Calculations on YGdO2 in #194 with r2SCAN meta-GGA yield an elastic shear modulus of 53 GPa and a modulus of elasticity in tension of 136 GPa. Calculations on Ga2CaTe4 in #97 with r2SCAN+rVV10 yield an elastic shear modulus of 17 GPa and a modulus of elasticity in tension of 43 GPa. With r2SCAN meta-GGA, we obtain for BaGa2GeS6 in P1 an elastic shear modulus of 18 GPa and a modulus of elasticity in tension of 47 GPa. When Al3Ti (tI8, I4/mmm) is measured, the shear modulus is 93 GPa (polycrystal, average of single-crystal constants). When Al3Ti (I4/mmm) is measured, the Young's modulus is 220 GPa (nanoindentation). Calculations on L12 Al3Ti with r2SCAN meta-GGA yield an elastic shear modulus of 79 GPa and a modulus of elasticity in tension of 192 GPa. With r2SCAN+rVV10, we obtain for PbFCl-type LaSF an elastic shear modulus of 49 GPa and a modulus of elasticity in tension of 127 GPa. With r2SCAN meta-GGA, we obtain for SnScO2 in #166 an elastic shear modulus of 58 GPa and a modulus of elasticity in tension of 151 GPa. Calculations on B2 YZn in Pm-3m with GGA-PBEsol yield an elastic shear modulus of 33 GPa and a modulus of elasticity in tension of 84 GPa. With r2SCAN+rVV10, we obtain for S8O in #29 an elastic shear modulus of 8 GPa and a modulus of elasticity in tension of 19 GPa. With r2SCAN meta-GGA, we obtain for Sb3AsS6 in #26 an elastic shear modulus of 13 GPa and a modulus of elasticity in tension of 31 GPa. With r2SCAN+rVV10, we obtain for SnIn6Mg2 in #2 an elastic shear modulus of 8 GPa and a modulus of elasticity in tension of 23 GPa. Calculations on AlCo2 in #164 with r2SCAN meta-GGA yield an elastic shear modulus of 108 GPa and a modulus of elasticity in tension of 268 GPa. With r2SCAN meta-GGA, we obtain for SrInAlTe4 in P4/nbm an elastic shear modulus of 14 GPa and a modulus of elasticity in tension of 36 GPa.